## ordered Mg₀.₂₅Hg₀.₇₅Se₀.₅Te₀.₅ (Cmm2), neutral Hg-on-Mg antisite defect (HgMg), vs. pure elements, 32 atoms/cell
HSE06 results
remark: doubtful: it includes the strain energy of another functional's geometry
defect formation enthalpy ΔHf: 1.80 eV

## Ta4WC2N3 (P3m1), neutral W vacancy, 40-atom cell, from the pure elements
SevenNet-l3i5 (machine-learned potential) results
defect formation enthalpy ΔHf: 2.17 eV

## GaAl6P6As (R3m), neutral As-on-P antisite (site 6 of 6), 42-atom cell, from the pure elements
PBEsol results
defect formation enthalpy ΔHf: 0.31 eV

## ordered MoS₀.₅SeTe₀.₅ (P3m1), neutral S vacancy (VS), vs. pure elements, 24 atoms/cell
rev-vdW-DF2 results
defect formation enthalpy ΔHf: 3.65 eV

## VBaS₂O₈ (R-3), neutral S vacancy (Vac_{S}), vs. pure elements, 36 atoms/cell
r2SCAN results
defect formation enthalpy ΔHf: 1.62 eV

## Sn₂NiY₆ (P-62m), neutral Y vacancy (VY) (14-fold site), vs. pure elements, 27 atoms/cell
PET-OMat-S (machine-learned potential) results
defect formation enthalpy ΔHf: 1.70 eV

## YNi2Al3 (P6/mmm), neutral Al vacancy (site 1 of 2), 36-atom cell, from the pure elements
optB88-vdW results
remark: doubtful: it includes the strain energy of another functional's geometry
defect formation enthalpy ΔHf: 2.64 eV

## Zn₅BeS₃Se₃ (Cm), neutral interstitial Be (Beᵢ), vs. pure elements, 36 atoms/cell
r²SCAN+rVV10 results
remark: doubtful: it includes the strain energy of another functional's geometry
defect formation enthalpy ΔHf: 3.10 eV